DFT results

Crystal  Symmetry  Case  Theory  Result
hexagonal FrLuTe2  P63/mmc  -  PET-MAD-S 1.6+D3(BJ) (machine-learned potential)  bulk modulus 30 GPa
Ge  Ia-3  -  PBEsol  density of states within about 0.4 eV of the Fermi energy 0.249 states/eV per atom; maximum zone-centre vibrational frequency of the computational cell 250.7 cm^-1
trigonal C6NbSi3Ta2  P3m1  -  MACE-MPA-0 (machine-learned potential)  E_f 0.0 eV per atom
tetragonal AsCaSn2  P4/mmm  -  r2SCAN  lowest zone-centre optic mode frequency (negative when imaginary) 23.02 cm^-1
Ca5Ga  P4/mmm  -  AM05  density of states within about 0.2 eV of the Fermi energy 1.001 states/eV per atom
orthorhombic Ag2GeS2Te  Imm2  -  HSE06  calculated band gap E_g 1.0 eV
tetragonal AlFe2  I4/mcm  -  SOGGA  E_f 0.1 eV per atom
orthorhombic O4SbSc  Cmmm  +0.8% uniaxial strain along [010]  r2SCAN  ΔE vs. the undeformed cell 0.568 meV per atom; σ_uniaxial (tensile > 0) 2.306 GPa
hexagonal AlPdTi  P-62m  -  HSE06  density of states within about 0.2 eV of the Fermi energy 0.451 states/eV per atom
rhombohedral CdIn2O6Zn2  R3m  +3% biaxial strain in the (11-20) plane, other dimensions held  PBEsol  half-trace of the in-plane stress tensor (compression negative) 7.758 GPa
AlScIn2N4  Cmmm  -  PET-OMat-S (machine-learned potential)  volume 12 Å³/atom
triclinic AsSSi  P-1  +2.4% uniaxial strain along [100]  r2SCAN+D3(BJ)  calculated minimum vertical band gap 2.110 eV